Calculated properties

compound; case; theory; remark; result
α-cristobalite SiO2(101) with 4.9 single silanols per nm²; "O atom (in C12H14O3Y; bonded to 2 O) of the adsorbed product of the step O-Y(MeCp)2* + O3 → O-Y(MeCp)(MeCpO3)* (earlier: Y(MeCp)3 binds at O-H and loses MeCp as MeCpH), coverage 0.61 per nm²"; r²SCAN ΔSCF on r²SCAN+rVV10 geometries; "not checked against measurements; the product may have lower forms"; initial-state part of the O 1s shift (relative to O bonded to 2 O in gaseous O3) -4.94 eV
hydroxylated monoclinic ZrO2(-111), with 4.5 bridging OH per nm²; "O atom (in C9H17N2O3Zr; bonded to C and O, and to Zr of the surface) of the adsorbed product of the step O-Zr(C5H5)(NMe2)2* + O3 → O-Zr(C5H5)(NMe2)(NMeCH2-OOOH)* (earlier: ZrCp(NMe2)3 binds at O-H and loses NMe2 as HNMe2), coverage 0.75 per nm²"; r²SCAN ΔSCF on r²SCAN+rVV10 geometries; "its lab check passed, but had no case like this; the product may have lower forms"; initial-state term of ΔEB(O 1s) relative to the substrate line 3.05 eV
bare GaN(10-10); O atom (bonded to O, and to N of the surface) of intact adsorbed O2, coverage 1.01 per nm²; r²SCAN ΔSCF on r²SCAN+rVV10 geometries; not checked against measurements; initial-state component of the O 1s binding energy shift with respect to O coordinated by 2 H atoms in gaseous H₂O 1.95 eV
pristine TiN (100) facet; "O atom (bonded to C and Si, and to Ti of the surface; O-C 1.41 Å, O-Si 1.83 Å, O-surface Ti 2.07 Å; one of 2 alike) of intact adsorbed Si(nPr)(OMe)3, areal coverage of 0.56 per square nanometer"; r²SCAN ΔSCF on r²SCAN+rVV10 geometries; not checked against measurements; initial-state part of the O 1s shift (relative to O bonded to C and Si in gaseous Si(nPr)(OMe)3, after adding the adsorbate-free surface's work function) 0.05 eV